cubic magnesium germanide, ruthenium on the magnesium site, 1-in-32 replacement; HSE06 (remark: doubtful); total spin magnetic moment of the cell: 2 Bohr magnetons; maximum atom-resolved spin moment: 0.322 Bohr magnetons
SrLaCo [Cmcm]; r²SCAN; volume per atom: 33.7 Å³/atom
Mg5La2Sc [I4/mmm], (100) surface, 5.0 Å film; PBEsol (remark: doubtful: the cells may differ in a second way, such as a distortion that only some of them made, so their differences needn't come from the stated change); surface energy σ: 0.86 J/m^2
monoclinic Cd₅Hg₃Se₄Te₄ [Pm, no. 6], gallium on the mercury site (site 1 of 3), 1-in-6 replacement; r²SCAN; lattice parameter a: 7.315 angstrom; unit-cell edge length b: 4.526 angstrom; unit cell dimension c: 15.48 angstrom; average of the 4 shortest interatomic distances from the doping site: 2.547 angstrom; relative change in volume per atom: -0.480 %
SnGe13C2 [Cm], neutral Ge vacancy (site 10 of 13), 48-atom cell; r²SCAN; electronic density of states near the Fermi level (within about 0.4 eV): 0.149 states/eV per atom
BaNiGe, (001) film, with a thickness of about 8 Å, orientation given in the ordered crystal's own axes; LDA; electron work function: 4.25 eV
tetragonal LaCu₂BiO₂Te₂ [P4mm, no. 99], neutral oxygen vacancy, vs. pure elements, 32 atoms/cell; PBEsol; E_f: 4.04 eV
monoclinic In₃Ga₄AlSb₈ [Pm, no. 6], neutral indium antisite on the gallium site (site 4 of 4), periodic cell with 32 atoms; PBEsol; theoretical electronic gap between occupied and empty levels: 0.000 eV